Compound, Symmetry, Theory, ρ_calc [g/cc], Average nearest-neighbor distance [angstrom], Cell parameter a [angstrom], Unit-cell parameter b [angstrom], Lattice parameter c [angstrom], Cell angle beta (conventional cell) [deg]
Al2Mo2TaW3, C2, DFT-r2SCAN, 13.01, 2.571, 7.057, 7.058, 5.015, 90.03